Computed values

Q: What does DFT (r2SCAN) give for Sc7Rh2Bi2 (space group Imm2, no. 44)?
A: The scandium 3d density of states at the Fermi energy per eV per scandium atom is 0.79, the rhodium 4d density of states at the Fermi energy per eV per rhodium atom is 0.17, the bismuth 6s density of states at the Fermi energy per eV per bismuth atom is 0.013 and the bismuth 6p density of states at the Fermi energy per eV per bismuth atom is 0.29.